A surface W atom (bonded to O and 10 W, and to Cl of the adsorbate; 1.1 Å below the adsorbate-free surface's top heavy atom; one of 4 alike) beside the adsorbed product of the step TiCl4 → TiCl3* + Cl* on W(110), with half a layer of O in threefold hollows (2×1) (coverage 0.88 per nm²) was studied in PBEsol ΔSCF on r2SCAN+rVV10 geometries (remark: its lab check passed, but had no case like this; the product may have lower forms), where its core-level W 4f7/2 binding energy (from the Fermi level, calibrated to one measured line) equals 31.51 eV and its core-level W 4f7/2 binding-energy shift (relative to the substrate's own line) equals 0.12 eV.